trigonal FeTa₂ in P3̄m1 by r2SCAN → ΔEf 0.08 eV per atom